Computed values

With PBE0-D3(BJ)//ωB97X-D3(BJ), we obtain for the gas-phase dissociation YI2(OH) → YI(OH) + I (remark: not checked against measurements) a bond dissociation energy at 0 K of 3.88 eV.
Calculations on a Si dangling bond with three C neighbors and an added H atom near the 4H-SiC(1-100)/SiO2 interface (4H-SiC side, 0.4 Å from interface no. 2) with HSE06 (remark: one site in one model) yield a net spin moment (charge state 0) of 0.00 μB.
With DLPNO-CCSD(T)/CBS//B3LYP-D4 plus ωB97M-V/SMD solvation, we obtain for the aqueous cleavage of the Si-O bond of Si(OH)3-OSiH3 (a cluster model of SiO2) by HF (1 further explicit water, etchant at 1 mol/L, associative path) (remark: this method missed its lab check) a Gibbs energy of the reactant complex relative to the separated reactants (25 °C) of 22.9 kJ/mol, a Gibbs energy of the first transition state relative to the separated reactants (Si-F forms and 2 H transfers, 25 °C) of 82.2 kJ/mol, a Gibbs energy of the first intermediate relative to the separated reactants (adduct, 25 °C) of 25.4 kJ/mol, a Gibbs energy of the second transition state relative to the separated reactants (2 H transfers, 25 °C) of 73.2 kJ/mol, a Gibbs energy of the second intermediate relative to the separated reactants (adduct, 25 °C) of 42.5 kJ/mol and a Gibbs energy of the product complex relative to the separated reactants (25 °C) of 7.9 kJ/mol.
With HSE06, we obtain for an O_i center in monoclinic HfO2 (energetically preferred configuration in each charge state) (remark: not checked against measurements) a transition level above the valence band top at a hydrostatic volume change of -1.5% (0/-2) of 2.510 eV, a transition level above the valence band top at a hydrostatic volume change of +1.5% (0/-2) of 2.522 eV, a transition level above the valence band top at -2% biaxial strain in the (001) plane (0/-2) of 2.508 eV, a transition level above the valence band top at +2% biaxial strain in the (001) plane (0/-2) of 2.564 eV, a transition level above the valence band top at -1% strain under uniaxial stress along [100] (0/-2) of 2.511 eV and a transition level above the valence band top at +1% strain under uniaxial stress along [100] (0/-2) of 2.509 eV.
With rev-vdW-DF2//r²SCAN+rVV10, we obtain for the reaction [CH3S]* + Mo(CO)6 → [CH3S]Mo(CO)5* + CO at a full inhibitor layer of methanethiol (bound by MeSH → CH3S* + ½ H2; 7.8 per nm²) on Mo(110) (clean surface) (1.54 nm² of surface per supercell) (remark: not checked against measurements; a product has no bond to the surface, and might desorb) a reaction energy (from the separated reactants to the adsorbed products) of 0.93 eV and a reaction energy (from the separated reactants to the separated products) of 1.12 eV.
Calculations on Mo/N-terminated β-Mo2N(001) with adsorbed CH2CHC with rev-vdW-DF2 (remark: the program warned about an electronic state) yield a net Bader charge on the adsorbate of -1.10 e, a work function change on adsorption (one adsorbate per 1.08 nm²) of -0.08 eV and a highest harmonic wavenumber of the adsorbate of 3107 cm-1.
Calculations on *CoCl2 → *CoCl + *Cl on the Co/Si-terminated CoSi2(110) facet with RPBE//rev-vdW-DF2 (remark: this method puts whole depositions too far uphill) yield a reaction energy (each species adsorbed separately) of -0.76 eV.
Calculations on polar o-Hf0.5Zr0.5O2 with 6.25% of the cations replaced by La and 1.56% of the O sites left vacant as compensation (εxx = εyy = +1% referred to the polar phase's (111) plane, this phase's own lowest-energy orientation, one SQS realization, Hf15Zr15La2O63) with r²SCAN (remark: not checked against measurements) yield an energy relative to the polar Pca21 film of 0.0 meV per formula unit.
With HSE06 + Boltzmann transport with a constant mean free path, we obtain for SnRhHf (P-62m) (r²SCAN geometry) (remark: not checked against measurements) a transverse orbital magnetoresistance Δρ/ρ (averaged over three axes, with field times mean free path at 100 T nm) of 1.3 %, a transverse orbital magnetoresistance Δρ/ρ (averaged over three axes, with field times mean free path at 1000 T nm) of 65 %, a longitudinal orbital magnetoresistance Δρ/ρ (averaged over three axes, with field times mean free path at 100 T nm) of 0.83 % and a longitudinal orbital magnetoresistance Δρ/ρ (averaged over three axes, with field times mean free path at 1000 T nm) of 35 %.
With rev-vdW-DF2//r²SCAN+rVV10, we obtain for the reaction Hf(NMe2)4 → C8H23HfN4* + H* (by C-H scission; Hf(NMe2)4 = tetrakis(dimethylamido)hafnium) on W(110) (clean surface) (1.13 nm² of surface per supercell) (remark: r2SCAN+rVV10 missed its lab check on barriers) an activation barrier (from the adsorbed state) of 0.37 eV and a transition-state energy (relative to the separated reactants) of -3.04 eV.
Calculations on the P21/c monoclinic phase of ZrO2 with Lu dopants at 6.25% of cation sites and charge-neutralizing O vacancies at 1.56% of sites (εxx = εyy = +2% referred to the polar phase's (111) plane, this phase's own lowest-energy orientation, one SQS realization, Zr30Lu2O63) with r²SCAN+rVV10 yield a mean Bader charge of Lu of 2.20 e, a mean Bader charge of Zr of 2.68 e and a mean Bader charge of O of -1.34 e.
Calculations on interstitial Mo in amorphous Al2O3 (q = +1, midgap Fermi level, mean over the most stable site in each supercell) with HSE06 on r²SCAN geometries (remark: not checked against measurements; a learned potential made the glass; the glass settled further in some cells) yield a solution energy (against a free Mo atom) of -1.87 eV.